DFT results

wurtzite AlN with Sc on 8.33% of the cation sites, (0001) film at 0% biaxial strain, one quasi-random Al44Sc4N48 cell, single domain
functional: r2SCAN meta-GGA
remark: not checked against measurements
d33,f (clamped film, out-of-plane): 5.12 pm/V

gaseous OsO2⁺, doublet, cation of: osmium dioxide
functional: ωB97M-V//ωB97X-D3(BJ)
remark: spin-contaminated
relative electronic energy of the quartet state (doublet = 0): 0.21 eV